Calculated properties

According to TASK, LaPd [Cmcm] (remark: not checked against measurements) has a product ρλ of resistivity and mean free path (constant mean free path, along a) of 12.7 ×10⁻¹⁶ Ω m², a product ρλ of resistivity and mean free path (constant mean free path, along b) of 16.6 ×10⁻¹⁶ Ω m², a product ρλ of resistivity and mean free path (constant mean free path, along c) of 9.07 ×10⁻¹⁶ Ω m² and a product ρλ of resistivity and mean free path (constant mean free path, averaged over directions) of 12.0 ×10⁻¹⁶ Ω m².

At the r2SCAN level, Cs$_2$AgAuCl$_6$ [Fm$\bar{3}$m] (r²SCAN geometry) (remark: without dispersion, so weakly bound layers or chains may lie too far apart) shows a product ρλ of resistivity and mean free path (constant mean free path) of 37.8 ×10⁻¹⁶ Ω m².

At the r2SCAN+SOC level, Lu$_2$Mo$_2$C$_3$ [C2/m] (r2SCAN-relaxed structure, b < c < a) shows a product ρλ of resistivity and mean free path (constant mean free path, from the conductivity's mean over directions) of 26.7 ×10⁻¹⁶ Ω m².

According to r2SCAN+SOC, epsilon-ZrH$_2$ [I4/mmm] (r²SCAN geometry) has a product ρλ of resistivity and mean free path (constant mean free path, along a) of 20.4 ×10⁻¹⁶ Ω m², a product ρλ of resistivity and mean free path (constant mean free path, along c) of 18.7 ×10⁻¹⁶ Ω m² and a product ρλ of resistivity and mean free path (constant mean free path, from the conductivity's mean over directions) of 19.8 ×10⁻¹⁶ Ω m².

At the PBEsol level, MnP-type IrSi [Pnma] (geometry optimized at the r²SCAN level, axis convention b < a < c) (remark: the lattice has imaginary phonons at 295 K in one or more functionals) shows a product ρλ of resistivity and mean free path (constant mean free path, along a) of 60.1 ×10⁻¹⁶ Ω m², a product ρλ of resistivity and mean free path (constant mean free path, along b) of 8.11 ×10⁻¹⁶ Ω m², a product ρλ of resistivity and mean free path (constant mean free path, along c) of 24.2 ×10⁻¹⁶ Ω m² and a product ρλ of resistivity and mean free path (constant mean free path, from the conductivity's mean over directions) of 16.6 ×10⁻¹⁶ Ω m².

According to r2SCAN, LuAu$_2$ [I4/mmm] (r²SCAN geometry) has a product ρλ of resistivity and mean free path (constant mean free path, along a) of 16.4 ×10⁻¹⁶ Ω m², a product ρλ of resistivity and mean free path (constant mean free path, along c) of 13.9 ×10⁻¹⁶ Ω m² and a product ρλ of resistivity and mean free path (constant mean free path, from the conductivity's mean over directions) of 15.5 ×10⁻¹⁶ Ω m².

At the r2SCAN level, Zr$_5$ZnSb$_3$ [P6$_3$/mcm] (r²SCAN geometry) shows a product ρλ of resistivity and mean free path (constant mean free path, along a) of 30.4 ×10⁻¹⁶ Ω m², a product ρλ of resistivity and mean free path (constant mean free path, along c) of 25.0 ×10⁻¹⁶ Ω m² and a product ρλ of resistivity and mean free path (constant mean free path, from the conductivity's mean over directions) of 28.4 ×10⁻¹⁶ Ω m².

According to PBEsol, BaPtGe$_3$ [I4mm] (r²SCAN geometry) has a product ρλ of resistivity and mean free path (constant mean free path, along a) of 16.5 ×10⁻¹⁶ Ω m², a product ρλ of resistivity and mean free path (constant mean free path, along c) of 22.3 ×10⁻¹⁶ Ω m² and a product ρλ of resistivity and mean free path (constant mean free path, from the conductivity's mean over directions) of 18.1 ×10⁻¹⁶ Ω m².